Calculated properties

r2SCAN+rVV10 run on La2AlNiO6 (C2/m) (remark: doubtful: the cell and its end members may not have kept one structure) finished: ΔE_mix vs. Imma LaNiO₃ and Imma LaAlO₃ = 24.78 meV/atom